First-principles data

* α-cristobalite SiO$_{2}$(101) surface with 4.9 single silanols/nm², etch step (*O)Si(CH3)3 + HF(g) + NH3(g) → *OH + NH3(g) + SiF(CH3)3(g) (HF breaking the last Si-O back bond, with NH3 as the proton's relay), A$_{cell}$ = 1.63 nm²: r2SCAN+rVV10 (remark: other bonds change too) highest occupied level of the slab (after the step, with any gaseous product gone, relative to vacuum) -7.95 eV, lowest unoccupied level of the slab (after the step, with any gaseous product gone, relative to vacuum) -1.40 eV, change in the cell's outward dipole (after the step, with any gaseous product gone, from the surface before the step) -0.01 e Å
* dimer-reconstructed Si(100)-(2×1) surface, each dimer atom capped by one H, after uptake of 0.8 HCl nm⁻², 1.18 nm² slab cell: HSE06//r2SCAN+rVV10 (remark: a rebuilt layer, which a real surface needn't reach; r2SCAN+rVV10 missed its lab check on level shifts) highest occupied level of the slab (relative to vacuum) -5.69 eV, lowest unoccupied level of the slab (relative to vacuum) -3.80 eV